First-principles data

Fm-3m HfO2(110) on P213 RuGe(110) by r2SCAN+rVV10 with HSE06 band edges -> valence offset (film less substrate) -3.14 eV, conduction offset (film less substrate) 1.74 eV
RuTe₂ (100) grown on MgH₂ (100) by r2SCAN+rVV10 with HSE06 band edges -> valence offset (film less substrate) 2.18 eV, conduction offset (film less substrate) -2.00 eV
Ag₃PO₄ (110) grown on cubic HfO₂ (110) by r2SCAN+rVV10 with HSE06 band edges -> valence offset (film less substrate) 0.321 eV, conduction offset (film less substrate) -3.34 eV
RbH (100) grown on K₂HgO₂ (001) by r2SCAN+rVV10 with HSE06 band edges -> valence offset (film less substrate) 0.340 eV, conduction offset (film less substrate) 0.955 eV
CeO₂ (111) grown on Sr₃GaN₃ (0001) by r2SCAN+rVV10 with HSE06 band edges -> valence offset (film less substrate) -2.17 eV, conduction offset (film less substrate) -0.109 eV
Ba₂SnO₄ (001) grown on RbMnF₃ (100) by r2SCAN+rVV10 with HSE06 band edges -> valence offset (film less substrate) -0.122 eV, conduction offset (film less substrate) -1.19 eV
I4/mmm BaO2(001) on Fd-3m MgAl2O4(100) by r2SCAN+rVV10 with HSE06 band edges -> valence offset (film less substrate) 2.43 eV, conduction offset (film less substrate) -0.980 eV
As₂O₅ (101) grown on ZnTiO₃ (0001) by r2SCAN+rVV10 with HSE06 band edges -> valence offset (film less substrate) -0.247 eV, conduction offset (film less substrate) -1.22 eV